Computed values

Crystal	Symmetry	System	Theory	Magnetic moment per atom [μB per atom]
BaCrS$_3$	P6$_3$/mmc	(10-10)-oriented surface, 5.7 Å thick film	GGA-PBEsol	0.4